Calculated properties

compound, space group, case, method, remark, result
RbTaN₂, Pna2₁, -, r²SCAN, -, volume 20 Å³ per atom
Ca24Mg7AuO32, C2/m, -, PBE0, -, volume 13 Å³ per atom
Mg₂Hf₅O₁₂, P1̄, -, HSE, -, volume 12 Å³ per atom
Sr₃SbBr₃, Pmma, point defect Se_Br, "the study of a defect (r²SCAN, against HSE06's band edges, with one trapped carrier's self-interaction removed)", -, "defect's formation energy in mid-gap, under the growth that favours it 0.68 eV"
Hg₅Cd₁₂GeSe₆S₁₂, Cm, -, r²SCAN, -, electronic permittivity by r2SCAN 6.76
Lu2Hf3N6, C2/m, -, HSE, -, computed band gap 1.4 eV
Ca₈PbCu₇F₃₂, P2, -, r²SCAN+U, -, density 4.23 g/cm³; energy above competing phases 18 meV/atom
BaSc₅Ru₄, P4/nmm, -, r²SCAN, -, volume 23 Å³ per atom
AgPb₃F₈, P4/mbm, (101) slab, r²SCAN+rVV10, edges about 0.3 eV deeper on a face of like energy, semilocal ionisation energy 6.44 eV; semilocal electron affinity 5.21 eV
CaLaLuHfO₆, Pc, (001) slab, r²SCAN, -, surface energy 1.4 J/m²
Ba4Sn2RuO10, I4/mmm, (001) surface, r²SCAN, -, adsorption energy of whole H2O in r2SCAN -0.81 eV
Mg₂Ti₃Pd₂₃, R3̄m, -, r²SCAN, -, shear modulus 65 GPa; Young's modulus 173 GPa
RuPtGa₃, I4mm, -, r²SCAN, -, shear modulus 58 GPa; Young's modulus 156 GPa
Li4Ta3Mo4Re3N16, Amm2, (311) surface, r²SCAN, may be polar, surface energy 2.3 J/m²
MnU₂O₆, Immm, -, HSE, -, largest atomic moment 4.37 μB; magnetisation 0.00 T; lead of parallel spins over the best other order -6 meV per magnetic atom
RbNa₂Al₄Ti₆N₁₃, P3̄m1, -, r²SCAN+rVV10, -, share of the equilibrium shape on its main form of face 65 %; elongation of the equilibrium shape 1; sphericity of the equilibrium shape 0.69; formation energy of a 5 nm particle -1.377 eV per atom
MgIn₂N₂, R3̄m, -, r²SCAN, -, density 6.45 g/cm³; energy above competing phases 14 meV/atom; cohesive energy 3.56 eV/atom
Zn₂Mo₃O₈, P6₃mc, -, r²SCAN+rVV10, -, bulk modulus 198 GPa
Sc₂GeTe, R3̄m, -, r²SCAN, -, shear modulus 45 GPa; Young's modulus 113 GPa
RePt2, Immm, -, r²SCAN with the RPA's correction, -, mean energy of a set of vacancies with the RPA's correction 1.61 eV
Zr₇C₆, R3̄, -, r²SCAN, -, formation energy -1.0 eV per atom
CdAs₂O₆, P6₃/mcm, -, r²SCAN+rVV10, -, density 6.01 g/cm³; energy above competing phases 6 meV/atom; cohesive energy 4.19 eV/atom
Mg₇Al₂W₄Mo₄N₁₈H₂, P3̄m1, -, r²SCAN+rVV10, -, net magnetic moment 0.0 μB per atom
Mn₂FeAl₄Si₂, I4/mmm, -, HSE, -, computed band gap 1.8 eV